Simulation summary

Formula; Space group; System; Functional; Result; lab value
AlNbO₄(010); P2₁2₁2; 7.4 Å slab; HSEsol; calculated lowest direct bandgap 3.855 eV; -
Pb2Cd2SnSe5; R-3m; (010) surface, 8.4 Å film; LDA; calculated lowest direct bandgap 0.893 eV; -
CdPb₃S₂Se₂(11-20); R-3m; 10.4 Å slab; HISS+SOC; calculated lowest direct bandgap 0.859 eV; -
InKO₂; P6₃/mmc; -; HSE06; calculated lowest direct bandgap 3.814 eV; -
Bi₂S₂Te; R-3m; 2D sheet, 2L; HISS+SOC; calculated lowest direct bandgap 0.660 eV; -
F₆PdSr(11-20); R-3m; 3.6 Å slab; HSE06; calculated lowest direct bandgap 4.493 eV; -
CaRb₂Se₄Sn₂(010); C2/m; 4.2 Å slab; HSE12; calculated lowest direct bandgap 2.026 eV; -
BeCN2; I-42d; (110) surface, 5.4 Å film; HSE06; calculated lowest direct bandgap 6.188 eV; -
ordered MgS₀.₈Se₀.₂(100); I4/mmm; 3.7 Å slab; HISS; calculated lowest direct bandgap 3.061 eV; -
AuCaP(11-20); P6₃/mmc; 6.3 Å slab; HSE06; calculated lowest direct bandgap 0.724 eV; -
CdAlSbSe; R3m; (11-20) surface, 15.2 Å film; HSE06; calculated lowest direct bandgap 1.698 eV; -
Sn5S2Se8; C2/m; -; r2SCAN+D3(BJ); calculated lowest direct bandgap 1.121 eV; -
HgSTe₃Zn₃; P3m1; -; HSE06; "calculated lowest direct bandgap 0.501 eV; directionally averaged hole effective mass (harmonic mean) 0.236 m_e"; -
BaH₄Mg(110); Cmcm; 7.9 Å slab; HISS; calculated lowest direct bandgap 3.561 eV; -
IrPS₃Se; C2/m; -; HISS+SOC; calculated lowest direct bandgap 3.095 eV; -
O₇Sr₂Ta₂(110); C2/m; 11.2 Å slab; HSE12s+SOC; calculated lowest direct bandgap 5.675 eV; bulk O7Sr2Ta2 (Cmcm): band gap = 4.6 eV (powder)